* KNa2VSe4, (100) film, about 11 Å thick (on the ordered crystal's own axes), with S for the outermost Se: DFT (PBEsol) mean nearest-neighbor separation 2.489 Å, height difference Δz between the highest and lowest atoms 10.01 Å, shortest interatomic distance between a substituted site and the remainder of the film 2.111 Å